First-principles data

At the r2SCAN level, Cu substituting for Si at the coincidence interface of Si-terminated CoSi2(111) with N-terminated WC-type TaN(0001) (substituting for Si 3.6 Å from the interface plane, one solute atom per 0.86 nm², matched at 7:12 surface cells, rotated by 10.9°, TaN strained by -2.2% and -2.2%) (remark: not checked against measurements; an idealized interface, with no sites tried inside the TaN; a lower structure may exist; the clean interface may be only metastable) shows a solute binding energy relative to a substitutional site in bulk CoSi2, negative if bound of -0.50 eV.